First-principles data

PBEsol gives Ba1 Cr2 O4 in #74 (remark: not the ground state) a formation energy of -2.05 eV/atom. r2SCAN predicts that Co5 Mo1 Ni1 Ta1 in #123 has an average DOS within approximately ±0.2 eV of the Fermi level of 0.366 states/eV per atom, a spin polarization P close to the Fermi level of -45.60 % and a maximum spin magnetic moment on a single atom of 0.594 μB. HSE06 predicts that As2 Ga7 N3 Sb2 in #1 has a calculated direct band gap of 0.929 eV. PBEsol predicts that Cd3 Hg1 S3 Se1 in #38 has a polycrystalline transverse sound velocity of 1.697 km s⁻¹ and a Debye temperature from elastic constants of 193.2 K.